First-principles data

DFT (r2SCAN) gives Li2Zr2CoIrSn2 [P-4m2, No. 115] an electron effective mass of 2.20 m_e.
r²SCAN+U gives NiPd3O6 [Cmmm, No. 65] an electron effective mass of 0.71 m_e.
r²SCAN+rVV10 gives BaAg2Te2Se6 [P-1, No. 2] an electron effective mass of 0.54 m_e.
DFT (r2SCAN) predicts that CaC2 [Immm, No. 71] has an electron effective mass of 0.64 m_e.
r²SCAN+rVV10 gives Cs3I2Cl [P-3m1, No. 164] an electron effective mass of 0.38 m_e.
r²SCAN+U+rVV10 predicts that CsMnI2Br [I4cm] has an electron effective mass of 0.51 m_e.
DFT (r2SCAN) predicts that Ba2CdTeO6 [R-3] has an electron effective mass of 0.28 m_e.
DFT (r2SCAN) gives CuAuSe2S2 [P21/m] an electron effective mass of 0.68 m_e.
r²SCAN+rVV10 predicts that RbAuUSe2S [C2/m] has an electron effective mass of 16.00 m_e.
r²SCAN+rVV10 gives La4PtBr5 [P-1, No. 2] an electron effective mass of 1.00 m_e.
r²SCAN+U gives Tl3WF7 [R3m, No. 160] an electron effective mass of 0.81 m_e.
r²SCAN+U gives GaCrCl2F [P4/mmm, No. 123] an electron effective mass of 0.34 m_e.